Q: What does r2SCAN-D4 on a saddle from the learned potential OrbMol-v2 give for the gas-phase oxidative addition MoHCp(CO)2 + N2H4 → MoH(NH2)2Cp(CO)2 (remark: not checked against measurements; DFT didn't confirm this saddle)?
A: The electronic energy change from the separated reactants to the transition structure on the singlet potential energy surface is 66.4 kJ mol⁻¹.

Q: What does PW6B95-D3(BJ) on a saddle from the learned potential OrbMol-v2 give for the gas-phase protolysis TaH3Cp2 + HI → TaH3CpI + CpH (remark: not checked against measurements; DFT didn't confirm this saddle)?
A: The saddle-point electronic energy relative to the reactant asymptote on the singlet PES (step 1 of 2) is 95.9 kJ mol⁻¹ and the saddle-point electronic energy relative to the reactant asymptote on the singlet PES (step 2 of 2) is 124.6 kJ mol⁻¹.

Q: What does PW6B95-D3(BJ) on a saddle from the learned potential OrbMol-v2 give for the gas-phase protolysis MoHCp(CO)3 + CH3OH → Mo(CH3O)Cp(CO)3 + H2 (remark: not checked against measurements; DFT didn't confirm this saddle)?
A: The electronic energy change from the separated reactants to the transition structure on the singlet potential energy surface is 215.0 kJ mol⁻¹.

Task: estimate the PW6B95-D3(BJ) on a saddle from the learned potential OrbMol-v2 result for the gas-phase ligand exchange Ta(CH3)3Br2 + Al(CH3)3 → Ta(CH3)4Br + Al(CH3)2Br (remark: not checked against measurements; DFT didn't confirm this saddle).
Answer: electronic energy change from the separated reactants to the transition structure on the singlet potential energy surface -43.3 kJ mol⁻¹

Task: estimate the ωB97M-V on a saddle from the learned potential OrbMol-v2 result for the gas-phase silylation NbH3Cp2 + SiH4 → NbH3(SiH3)Cp + CpH (remark: not checked against measurements; DFT didn't confirm this saddle).
Answer: electronic energy change from the separated reactants to the transition structure on the singlet potential energy surface 254.0 kJ mol⁻¹

Task: estimate the PW6B95-D3(BJ) on a saddle from the learned potential OrbMol-v2 result for the bimolecular oxidative-addition reaction between RhCl(CO)(g) and Cl₂(g) producing RhCl₃(CO)(g) (remark: not checked against measurements; DFT didn't confirm this saddle).
Answer: electronic energy of the transition state with respect to the separated reactants, triplet pathway 15.9 kJ mol⁻¹

Q: What does PBE0-D3(BJ) on a saddle from the learned potential OrbMol-v2 give for the gas-phase insertion pathway from CoCl₂ + SiCl₂ to Co(SiCl₃)Cl (remark: not checked against measurements; DFT didn't confirm this saddle)?
A: The transition-state electronic energy relative to the separated reactants (quartet path) is -107.7 kJ/mol.

Q: What does PBE0-D3(BJ) on a saddle from the learned potential OrbMol-v2 give for the protolytic ligand substitution of NbI₅(g) with HN(CH₃)₂(g) that produces Nb(N(CH₃)₂)I4(g) and releases HI(g) (remark: not checked against measurements; DFT didn't confirm this saddle)?
A: The saddle-point electronic energy relative to the reactant asymptote on the singlet PES (step 1 of 2) is 1.6 kJ mol⁻¹.

Q: What does r2SCAN-D4 on a saddle from the learned potential OrbMol-v2 give for the gas-phase protolysis Cu(hfac)(cod) + HCl → Cu(cod)Cl + Hhfac (Hhfac: hexafluoroacetylacetone (enol), cod: 1,5-cyclooctadiene, hfac: hexafluoroacetylacetonate) (remark: not checked against measurements; DFT didn't confirm this saddle)?
A: The electronic energy change from the separated reactants to the transition structure on the singlet potential energy surface is 7.1 kJ mol⁻¹.

Q: What does PW6B95-D3(BJ) on a saddle from the learned potential OrbMol-v2 give for the gas-phase protolysis Ru(Me-amd)2(CO)2 + HCl → Ru(Me-amd)Cl(CO)2 + HMe-amd (HMe-amd: N,N'-dimethylacetamidine, Me-amd: N,N'-dimethylacetamidinate) (remark: not checked against measurements; DFT didn't confirm this saddle)?
A: The saddle-point electronic energy relative to the reactant asymptote on the singlet PES (step 1 of 2) is -12.1 kJ mol⁻¹.

Q: What does r2SCAN-D4 on a saddle from the learned potential OrbMol-v2 give for the gas-phase oxidative addition NiCl2 + SiH2Cl2 → Ni(SiH2Cl)Cl3 (remark: not checked against measurements; DFT didn't confirm this saddle)?
A: The electronic energy of the transition state with respect to the separated reactants, triplet pathway is 168.8 kJ mol⁻¹ and the transition-state electronic energy relative to the separated reactants (quintet path) is 340.2 kJ/mol.

Q: What does r2SCAN-D4 on a saddle from the learned potential OrbMol-v2 give for the vapor-phase ligand metathesis of VCl₄ with AlI₃ giving VCl₃I and AlClI₂ (remark: not checked against measurements; DFT didn't confirm this saddle)?
A: The ΔEel(TS) vs. isolated reactants for the S = 1/2 path is -44.1 kJ mol⁻¹.